Simulation summary

When WRu₆Al₅ (001) (space group Cmmm) (outermost layer a half-occupied layer of Al, subsurface 3 Ru) is calculated with r2SCAN, the workfunction is 3.95 eV. We ran r2SCAN on Ba₂TmCu₃O₆ (space group P4/mmm) (remark: 4f levels left out) and found that its calculated Eg (direct) is 0.68 eV.